the Al(100) surface carrying 0.8 adsorbed nitrogen atoms per nm², with no termination before adsorption (cell area 1.27 nm²) was studied in r2SCAN+rVV10 (remark: a rebuilt layer, which a real surface needn't reach; from a provisional projection), where its mean N-Al ICOHP (added N bonded to 4 Al, with at least one of those over 0.6 Å above it) equals -5.21 eV and its mean N-Al bond order ICOBI (added N bonded to 4 Al, with at least one of those over 0.6 Å above it) equals 0.57.